Simulation summary

| Compound | Space group | System | Method | VBM depth below vacuum [eV] |
|---|---|---|---|---|
| CrO8P2SrZn | P-1 | (01-1) facet, top layer 2 O, then O and Cr, from the bulk band edges | r2SCAN+U | 5.00 |
| Ag2GeTe3 | Cc | (11-1) facet, top layer a half-occupied layer of Ag, then Te, from the bulk band edges | hybrid DFT (HSE06) | 5.07 |
| BiSb3Te6 | R-3m | (0001) facet, top layer 4 Te, then BiSb3, from the bulk band edges | hybrid DFT (HSE06) | 4.86 |
| LiLa2HO3 | Immm | (011) surface, ending in O over La, from the bulk band edges | DFT (r2SCAN) | 4.33 |
| Bi2GeSe4 | R-3m | (0001) facet, top layer Se, then Bi, from the bulk band edges | r2SCAN+rVV10 | 5.57 |
| B12BeC2 | R-3m | (0001) facet, top layer 3 B, then C, from the bulk band edges | DFT (r2SCAN) | 5.28 |
| indium gallium nitride (In3GaN4) | Cm | (001) facet, top layer a half-occupied layer of In, then N, from the bulk band edges | hybrid DFT (HSE06) | 5.32 |
| AlCuSeTe | I212121 | (110) facet, top layer CuAlSe2, then CuAlTe2, from the bulk band edges | hybrid DFT (HSE06) | 5.69 |
| ZnNi(CN)4 | P42/mcm | (100) surface, ending in half a plane of Zn over 2 N, from the bulk band edges | DFT (r2SCAN) | 7.07 |
| MnGa2Se4 (manganese selenogallate) | P-42m | (110) facet, top layer a half-occupied layer of MnSe2, then Se, from the bulk band edges | r2SCAN+rVV10 | 6.12 |
| anti-K2NiF4-type As2Ca4O | - | (101) facet, top layer a half-occupied layer of CaO, then Ca, from the bulk band edges | hybrid DFT (HSE06) | 2.99 |
| barium copper oxide (BaCu2O3) | Cmmm | (001) facet, top layer a half-occupied layer of Ba, then Cu2O3, from the bulk band edges | DFT (r2SCAN) | 1.96 |
| Ba2Mn(PO4)2 | P21/c | (001) surface, ending in O over Ba and PO2, from the bulk band edges | hybrid DFT (HSE06) | 5.26 |
| Ge3NaP3 | Pmc21 | (110) facet, top layer P, then Na, from the bulk band edges | hybrid DFT (HSE06) | 5.04 |
| F6O6Sb4Zn3 | I-43m | (110) facet, top layer F (out of O2F2), then Zn2F2, from the bulk band edges | DFT (r2SCAN) | 7.62 |
| Gd2(C3H2O6)3·6H2O | R32 | (0001) facet, top layer 3 H, then 3 H and 3 O, from the bulk band edges | hybrid DFT (HSE06) | 7.41 |